{"compound": "rhombohedral Li2RuNbO6(01-12) surface", "space_group": "R3", "method": "r2SCAN meta-GGA", "surface formation energy [J/m^2]": 1.05}
{"compound": "ZrTi2Nb", "space_group": "P-3m1", "method": "r2SCAN meta-GGA", "total magnetic moment per atom [Bohr magnetons per atom]": 0.00}
{"compound": "Tc2ZnSi3", "space_group": "Amm2", "method": "the RPA on the bulk modulus (on r²SCAN's orbitals)", "bulk modulus K calculated within the RPA [GPa]": 212}
{"compound": "monoclinic Sr2O2(O2)", "space_group": "C2/m", "method": "HSE06 hybrid DFT", "calculated Eg [eV]": 0.61}
{"compound": "cubic FrRb2As", "space_group": "Fm-3m", "method": "r2SCAN meta-GGA", "mean atomic volume [Å³ per atom]": 40.6}
{"compound": "NiN2O2F4", "space_group": "P-1", "method": "r²SCAN+rVV10", "enthalpy of formation [eV atom⁻¹]": -1.05}
{"compound": "KNbMoO6", "space_group": "P41", "method": "HSE06 hybrid DFT", "calculated smallest direct gap [eV]": 4.14}
{"compound": "Cs3NaRu2O8", "space_group": "P-3m1", "method": "r2SCAN meta-GGA", "remark": "the crystal is unstable", "energy cost of O2 loss [eV per molecule]": 0.30}
{"compound": "Cs2Ga6Ge3Te14", "space_group": "P-3m1", "system": "(11-21) surface", "method": "r²SCAN+rVV10", "surface formation energy [J/m^2]": 0.40}
{"compound": "orthorhombic V2FeIr", "space_group": "Immm", "method": "r2SCAN meta-GGA", "mean atomic volume [Å³ per atom]": 13.0}
{"compound": "Mn7Os2Ir2Ga", "space_group": "I-4m2", "method": "r²SCAN with spin-orbit coupling in second variation", "orbital moment mL of the most magnetic atom calculated with r²SCAN [μ_B]": 0.044}
{"compound": "tetragonal NaCaBi", "space_group": "P4/nmm", "method": "r2SCAN meta-GGA", "half-Heusler (C1_b) relative energy E_rel [meV/atom]": -2}